Task: estimate the DFT (r2SCAN) result for Cs$_2$MgI$_2$Br$_2$ (I4/mmm, #139).
Answer: density 4.103 g/cm³, mean distance to the nearest neighbour 3.084 Å, lattice constant a 5.507 Å, lattice constant c 18.78 Å, mean distance from Br to its nearest neighbour 2.753 Å and mean distance from I to its nearest neighbour 2.919 Å

Q: What does DFT (r2SCAN) give for CaZr$_2$Ag$_2$ (I4/mmm, #139)?
A: The density is 6.063 g/cm³, the mean distance to the nearest neighbour is 2.911 Å, the lattice constant a is 4.143 Å, the lattice constant c is 13.99 Å and the mean distance from the Ag site to its 5 nearest neighbours is 2.924 Å.

Task: estimate the DFT (r2SCAN) result for Hf$_2$ZrPt$_3$Zn$_3$ (Amm2, #38).
Answer: density 13.22 g/cm³, mean distance to the nearest neighbour 2.667 Å, lattice constant a 3.502 Å, lattice constant b 12.39 Å, lattice constant c 7.117 Å and mean distance from Zr to its 11 nearest neighbours 2.932 Å

Task: estimate the DFT (r2SCAN) result for SnPSe (Immm, #71).
Answer: density 4.426 g/cm³, mean distance to the nearest neighbour 2.459 Å, lattice constant a 4.129 Å, lattice constant b 5.704 Å, lattice constant c 14.57 Å and mean distance from the Sn site to its 8 nearest neighbours 3.248 Å

Q: What does DFT (r2SCAN) give for RhPt3B4 (C222)?
A: The density is 11.20 g/cm³, the mean distance to the nearest neighbour is 1.932 Å, the lattice constant a is 5.357 Å, the lattice constant b is 7.558 Å, the lattice constant c is 5.358 Å and the mean distance from Pt to its 4 nearest neighbours is 2.174 Å.

Q: What does DFT (r2SCAN) give for Mg4SnC2Sb (P-6m2)?
A: The density is 4.157 g/cm³, the mean distance to the nearest neighbour is 2.481 Å, the lattice constant a is 3.293 Å, the lattice constant c is 15.38 Å and the mean distance from the Mg site to its 3 nearest neighbours is 2.224 Å.

Task: estimate the r²SCAN+D3(BJ) result for HfZr2Se3S3 (P1).
Answer: density 5.303 g/cm³, mean distance to the nearest neighbour 2.586 Å, lattice constant a 6.064 Å, lattice constant b 6.432 Å, lattice constant c 6.433 Å and mean distance from Se to its 3 nearest neighbours 2.682 Å

Task: estimate the DFT (r2SCAN) result for NbW$_2$S$_4$ (C2/m, #12).
Answer: density 8.391 g/cm³, mean distance to the nearest neighbour 2.441 Å, lattice constant a 13.41 Å, lattice constant b 3.150 Å, lattice constant c 5.994 Å and β of the conventional cell 113.1 °

Task: estimate the DFT (r2SCAN) result for NbRu$_2$ (Fd$\bar{3}$m, #227).
Answer: density 10.61 g/cm³, mean distance to the nearest neighbour 2.683 Å, lattice constant a 7.176 Å and mean distance from the Ru site to its 6 nearest neighbours 2.537 Å

Task: estimate the DFT (PBEsol) result for Rb$_2$HgSe$_2$ (I4/mmm, #139).
Answer: density 4.273 g/cm³, mean distance to the nearest neighbour 2.819 Å, lattice constant a 4.918 Å and mean distance from the Rb site to its 5 nearest neighbours 3.470 Å

Q: What does DFT (r2SCAN) give for magnesium hexafluorostannate (Fm$\bar{3}$m, #225)?
A: The density is 3.492 g/cm³, the mean distance to the nearest neighbour is 1.965 Å, the lattice constant a is 7.878 Å and the mean distance from the Mg site to its 6 nearest neighbours is 1.975 Å.

In the lab, AgCuS (stromeyerite, Cmcm) shows a density of 6.26 g/cm³ (calculated from X-ray cell).
Q: What does DFT (r2SCAN) give for silver copper sulfide (P6$_3$/mmc, #194)?
A: The density is 6.824 g/cm³, the mean distance to the nearest neighbour is 2.482 Å, the lattice constant a is 3.908 Å, the lattice constant c is 7.485 Å and the mean distance from the Ag site to its 12 nearest neighbours is 2.932 Å.

Q: What does DFT (r2SCAN) give for Hg$_6$STe$_5$ (C222, #21)?
A: The density is 7.678 g/cm³, the mean distance to the nearest neighbour is 2.737 Å, the lattice constant a is 6.469 Å, the lattice constant b is 19.34 Å, the lattice constant c is 6.478 Å and the mean distance from the Hg site to its 4 nearest neighbours is 2.802 Å.

When SiSSe (phase not stated) is measured, the density is 2.63 g/cm³ (orthorhombic, shock-synthesised).
Task: estimate the r²SCAN+D3(BJ) result for SiSSe (Cmmm, #65).
Answer: density 3.122 g/cm³, mean distance to the nearest neighbour 2.182 Å, lattice constant a 8.519 Å, lattice constant b 9.919 Å, lattice constant c 3.503 Å and shortest distance from Si to another atom 2.128 Å

Task: estimate the DFT (r2SCAN) result for Ba$_4$Hg$_2$BiAsSb$_2$ (Pm, #6).
Answer: density 6.630 g/cm³, mean distance to the nearest neighbour 3.089 Å, lattice constant a 8.594 Å, lattice constant b 4.926 Å, lattice constant c 9.164 Å and β of the conventional cell 107.4 °

Task: estimate the r²SCAN+D3(BJ) result for ordered HgBr$_{1.25}$Cl$_{0.25}$I$_{0.5}$ (Fmm2, #42).
Answer: density 6.029 g/cm³, mean distance to the nearest neighbour 2.652 Å, lattice constant a 8.448 Å, lattice constant b 8.657 Å, lattice constant c 22.46 Å and mean distance from Br to its 2 nearest neighbours 2.656 Å

Task: estimate the DFT (r2SCAN) result for Ca$_3$CdO$_4$ (Pm$\bar{3}$m, #221).
Answer: density 4.542 g/cm³, mean distance to the nearest neighbour 2.384 Å, lattice constant a 4.769 Å, mean distance from Ca to its 6 nearest neighbours 2.384 Å and mean distance from Cd to its 6 nearest neighbours 2.384 Å

Q: What does hybrid DFT (HSE06) give for LuScNb$_2$O$_8$ (I$\bar{4}$m2, #119)?
A: The density is 5.468 g/cm³, the mean distance to the nearest neighbour is 1.887 Å, the lattice constant a is 7.018 Å, the lattice constant c is 6.582 Å and the mean distance from the Nb site to its 4 nearest neighbours is 1.830 Å.

Q: What does DFT (PBEsol) give for VPd (Pmma, #51)?
A: The density is 9.578 g/cm³, the mean distance to the nearest neighbour is 2.644 Å, the lattice constant a is 4.324 Å, the lattice constant b is 2.650 Å, the lattice constant c is 4.763 Å and the mean distance from the Pd site to its 12 nearest neighbours is 2.686 Å.

Q: What does DFT (r2SCAN) give for ScZr$_4$TaSi$_4$ (P4/m, #83)?
A: The density is 6.413 g/cm³, the mean distance to the nearest neighbour is 2.622 Å, the lattice constant a is 6.957 Å, the lattice constant c is 3.761 Å and the mean distance from the Ta site to its 4 nearest neighbours is 2.742 Å.

Task: estimate the DFT (r2SCAN) result for Ca$_3$Zn$_3$BiAs$_2$H$_3$ (R3, #146).
Answer: density 5.147 g/cm³, mean distance to the nearest neighbour 2.073 Å, lattice constant a 7.274 Å, lattice constant c 14.32 Å and mean distance from the As site to its 3 nearest neighbours 2.454 Å

Q: What does DFT (r2SCAN) give for ZrPtPd2 (P4/mmm)?
A: The density is 12.87 g/cm³, the mean distance to the nearest neighbour is 2.820 Å, the lattice constant a is 3.988 Å, the lattice constant c is 4.051 Å and the mean distance from the Zr site to its 12 nearest neighbours is 2.835 Å.

Q: What does DFT (r2SCAN) give for K2RbYI6 (R3)?
A: The density is 3.405 g/cm³, the mean distance to the nearest neighbour is 3.195 Å, the lattice constant a is 8.687 Å, the lattice constant c is 22.70 Å and the mean distance from the Rb site to its 6 nearest neighbours is 3.642 Å.

Q: What does r²SCAN+rVV10 give for PbCr2I6 (C2/m)?
A: The density is 5.447 g/cm³, the mean distance to the nearest neighbour is 2.840 Å, the lattice constant a is 17.57 Å, the lattice constant b is 4.307 Å, the lattice constant c is 8.847 Å and the β of the conventional cell is 102.4 °.